PdTa (space group P4/nmm), -3% biaxial strain in the (001) plane
functional: HISS
calculated band gap: 0.00 eV

CdHgSTe (space group Cm)
functional: DFT-PBEsol
volume: 29.4 Å³/atom